Simulation summary

RPBE run on F diffusion along the Σ3 (111)[1-10] symmetric tilt grain boundary in fcc Ir (remark: the same calculation in r2SCAN missed its lab check) finished: migration energy of the F–vacancy pair on Ir sites along [1-10] = 2.23 eV, migration energy of the F–vacancy pair on Ir sites along [11-2] = 2.23 eV, interstitial F migration energy along [1-10] = 1.04 eV, interstitial F migration energy along [11-2] = 1.04 eV